Mn-Fe-Pd compound MnFe8Pd3 (Pmmm) / DFT (PBEsol) / lowest optical-branch frequency at the BZ center (negative for an imaginary mode): 115.3 cm^-1
Pd3AuIn5Sn3 (Cm) / SevenNet-0 (machine-learned potential) / lowest optical-branch frequency at the BZ center (negative for an imaginary mode): 47.60 cm^-1
C2N2O3 (Pnma) / HSE06+D3(BJ) / lowest optical-branch frequency at the BZ center (negative for an imaginary mode): 24.79 cm^-1
Sr2Pb2SiGe (Imma) / MACE-MPA-0 (machine-learned potential) / lowest optical-branch frequency at the BZ center (negative for an imaginary mode): 35.51 cm^-1
EuAgSF (P4/nmm) / SevenNet-0 (machine-learned potential) / lowest optical-branch frequency at the BZ center (negative for an imaginary mode): 21.77 cm^-1
NbIr4Al (F-43m) / DFT (PBEsol) / lowest optical-branch frequency at the BZ center (negative for an imaginary mode): -123.0 cm^-1
Ge4SnSe2Te3 (R-3m) / PET-OMat-S (machine-learned potential) / lowest optical-branch frequency at the BZ center (negative for an imaginary mode): -88.20 cm^-1
copper(I) phosphate (P-43m) / DFT (PBEsol) / lowest optical-branch frequency at the BZ center (negative for an imaginary mode): -122.5 cm^-1 / R at 589 nm: 15.28 % / 589 nm refractive index: 2.145 / extinction coefficient k at 589 nm: 0.487 / 193 nm refractive index: 1.781 / extinction coefficient k at 193 nm: 0.736
Ru-Pt-Zn compound RuPt4Zn (P4/mmm) / PET-OMat-S (machine-learned potential) / lowest optical-branch frequency at the BZ center (negative for an imaginary mode): 58.83 cm^-1
Mo2WCo5Ni4 (Pmm2) / SevenNet-l3i5 (machine-learned potential) / lowest optical-branch frequency at the BZ center (negative for an imaginary mode): 84.85 cm^-1
LiCdBN2 (I-4m2) / DFT (PBEsol) / lowest optical-branch frequency at the BZ center (negative for an imaginary mode): 155.2 cm^-1 / ⟨ε∞⟩: 3.844 / direction-averaged n(0): 1.961 / double refraction (ne − no): 0.214
C5H8BrIN2OSe (P-1) / SevenNet-l3i5+D3(BJ) (machine-learned potential) / lowest optical-branch frequency at the BZ center (negative for an imaginary mode): 33.33 cm^-1
MnAu5Ag2 (I4/mmm) / r²SCAN+rVV10 / lowest optical-branch frequency at the BZ center (negative for an imaginary mode): 56.38 cm^-1
TiMn2In (P4/mmm) / MACE-MPA-0 (machine-learned potential) / lowest optical-branch frequency at the BZ center (negative for an imaginary mode): 109.2 cm^-1
Mg2V2O7 (C2/m) / DFT (PBEsol) (remark: doubtful) / lowest optical-branch frequency at the BZ center (negative for an imaginary mode): 82.62 cm^-1
C16H15 (P-1), at 1 GPa / SevenNet-l3i5+D3(BJ) (machine-learned potential) / lowest optical-branch frequency at the BZ center (negative for an imaginary mode): 44.10 cm^-1
Y-Cd compound YCd4 (Pmma) / PET-OMat-S (machine-learned potential) / lowest optical-branch frequency at the BZ center (negative for an imaginary mode): 34.66 cm^-1
Sc-Zn compound Sc6Zn7 (R-3m) / DFT (PBEsol) / lowest optical-branch frequency at the BZ center (negative for an imaginary mode): 71.53 cm^-1
Zr-Co-Ga compound ZrCoGa2 (Cmcm) / hybrid DFT (HSE06) / lowest optical-branch frequency at the BZ center (negative for an imaginary mode): 119.0 cm^-1
sodium indium gallium selenide NaInGa4Se8 (P-42m) / DFT (PBEsol) / lowest optical-branch frequency at the BZ center (negative for an imaginary mode): 33.09 cm^-1
naphthalene (C10H8) / rVV10 / lowest optical-branch frequency at the BZ center (negative for an imaginary mode): 59.42 cm^-1
NbSi2O6 (P-31m) / MACE-MPA-0 (machine-learned potential) / lowest optical-branch frequency at the BZ center (negative for an imaginary mode): 202.1 cm^-1
C2H8N4O3 (P2_1/c), at 1.5 GPa / rVV10 / lowest optical-branch frequency at the BZ center (negative for an imaginary mode): 60.95 cm^-1
Ta-Rh compound TaRh (P4/nmm) / DFT (PBEsol) / lowest optical-branch frequency at the BZ center (negative for an imaginary mode): 120.4 cm^-1
PuRu (Pm-3m), +2.4% uniaxial strain along [110] / DFT (r2SCAN) (remark: doubtful) / lowest optical-branch frequency at the BZ center (negative for an imaginary mode): 123.8 cm^-1
CaCd5Se6 (C2/m) / PET-OMat-S (machine-learned potential) / lowest optical-branch frequency at the BZ center (negative for an imaginary mode): 34.98 cm^-1
lithium copper bromide Li4CuBr5 (R3m) / PET-MAD-S 1.6 (machine-learned potential) / lowest optical-branch frequency at the BZ center (negative for an imaginary mode): 21.97 cm^-1
C14H8S6 (P2_1/c) / rVV10 (remark: doubtful: the cell isn't fully relaxed) / lowest optical-branch frequency at the BZ center (negative for an imaginary mode): 13.45 cm^-1
Ni-Au-Sn compound NiAuSn6 (R-3) / SevenNet-0 (machine-learned potential) / lowest optical-branch frequency at the BZ center (negative for an imaginary mode): 32.47 cm^-1
calcium iridium platinum oxide Ca2IrPtO6 (P-3m1) / MACE-MPA-0 (machine-learned potential) / lowest optical-branch frequency at the BZ center (negative for an imaginary mode): -181.7 cm^-1
Ta-Ru-W-Mo compound TaRuW2Mo2 (I4/mmm) / PET-OMat-S (machine-learned potential) / lowest optical-branch frequency at the BZ center (negative for an imaginary mode): 78.54 cm^-1
CoCu (C2) / SevenNet-0 (machine-learned potential) / lowest optical-branch frequency at the BZ center (negative for an imaginary mode): 103.5 cm^-1